AM05 gives K₂GeClBr₃ [Immm, orthorhombic] (cell parameters taken from Rb₂GeClBr₃) a calculated smallest direct gap of 1.221 eV.

HSE06 gives NaGeO₆I [P312, trigonal] (-2% isotropic strain within the (0001) plane) a calculated smallest direct gap of 5.287 eV, an energy relative to the unstrained cell of 11.19 meV/atom and a mean in-plane stress, positive in tension of -7.248 GPa.

evGW0@r2SCAN gives ordered Cd₀.₂₅Hg₀.₂₅Zn₀.₅S [Cm, monoclinic] (+0.75% [010] uniaxial strain) a calculated smallest direct gap of 2.204 eV.

HSE06 gives Al₆GaP₄As₃ [R3m, rhombohedral] a calculated smallest direct gap of 2.592 eV.

PBEsol0 gives orthorhombic LaInO3 [Pnma] a calculated smallest direct gap of 4.952 eV.

HISS+SOC predicts that Na₂CaCl₄ [Cmmm, orthorhombic] has a calculated smallest direct gap of 7.436 eV.

HISS predicts that LiY₂AuO₂Te₂ [P-4m2, tetragonal] (+2.4% [100] uniaxial strain) has a calculated smallest direct gap of 2.312 eV, an energy relative to the unstrained cell of 4.256 meV/atom and a uniaxial stress, positive in tension of 2.857 GPa.

r2SCAN+SOC gives Cu₃TaS₂Te₂ [Cmm2, orthorhombic] a calculated smallest direct gap of 1.838 eV.

HSE06 predicts that MgCd₂P₂ [P-3m1, trigonal] has a calculated smallest direct gap of 1.241 eV.

r2SCAN gives ordered PbSnSe₀.₅Te₁.₅ [R3m, rhombohedral] ((0001)-plane biaxial strain: +1%, cell clamped out of plane) a calculated smallest direct gap of 0.605 eV.

HSE06 predicts that B₂NP [I-42d, tetragonal] (external pressure of 3 GPa) has a calculated smallest direct gap of 3.436 eV.

evGW0@PBEsol predicts that ordered Cd₀.₂₅Mg₀.₇₅O [P-4m2, tetragonal] has a calculated smallest direct gap of 3.624 eV.

HSE06+D3(BJ) gives HfZrPtS₆ [P3m1, trigonal] ((0001)-plane biaxial strain: +2.25%, cell clamped out of plane) a calculated smallest direct gap of 1.786 eV, an energy relative to the unstrained cell of 13.18 meV/atom and a mean in-plane stress, positive in tension of 4.498 GPa.

HSE06 predicts that SrPb₅Te₆ [C2/m, monoclinic] (+1.5% isotropic strain within the (010) plane) has a calculated smallest direct gap of 1.584 eV.

LDA predicts that Hf₂GeN₄ [I-42d, tetragonal] (-1.2% [001] uniaxial strain) has a calculated smallest direct gap of 1.418 eV.

HSE06 predicts that MgCdHgZnO4 [Cm] has a calculated smallest direct gap of 1.145 eV.

HSE06 predicts that ordered Cd₀.₂Hg₀.₄Zn₀.₄O [R3m, rhombohedral] has a calculated smallest direct gap of 0.455 eV and a hole mass (harmonic mean over directions) of 0.340 m_e.

HSE06 gives MgIn₂SeS₂Te [P1, triclinic] (cell parameters taken from MgGa₂SeS₂Te) a calculated smallest direct gap of 2.312 eV.

RS-DDH predicts that ordered Cs₀.₅Rb₀.₅BiS₂ [C2, monoclinic] (+3.6% shear, axes [100] and [010]) has a calculated smallest direct gap of 3.311 eV.

HSE06 gives LaSbO₄ (lanthanum orthoantimonate) [I4₁/a, tetragonal] a calculated smallest direct gap of 4.680 eV, a shear modulus (Hill average) of 43.95 GPa, a Young's modulus (Hill average) of 117.6 GPa, an elastic constant C11 of 204.4 GPa, an elastic constant C12 of 113.8 GPa and an elastic constant C13 of 75.20 GPa.

HSE06 gives Ba₂SrSO₆ [Fm-3m, cubic] a calculated smallest direct gap of 5.551 eV.

r2SCAN gives LiNbO3-type magnesium metasilicate a calculated smallest direct gap of 6.516 eV. Experiment gives MgSiO3 (enstatite, Pbca) a band gap of 8.8 eV (300 K, normal-incidence specular reflectance).

DD-r2SCANH predicts that SiSe₂ (silicon diselenide) [C222₁, orthorhombic] has a calculated smallest direct gap of 3.304 eV.

PBEsol gives PbCdSnS₃ [P3m1, trigonal] (-1.5% isotropic strain within the (0001) plane) (remark: doubtful: the gap is so narrow that the bands may be crossed or inverted) a calculated smallest direct gap of 0.405 eV.